{"compound": "orthorhombic HfSi2", "space_group": "Cmcm, #63", "system": "freestanding [001]-oriented nanowire, 0.58 nm in diameter,, 6 atoms per repeat, as Hf2Si4, in a competing spin state with moments of up to 0.4 μB that sum to 0.8 μB", "method": "r2SCAN meta-GGA", "remark": "not checked against measurements; its moments are unsure; another spin state competes", "ballistic conductance per unit cross-sectional area along the wire at 300 K [×10¹⁵ S/m²]": 0.685}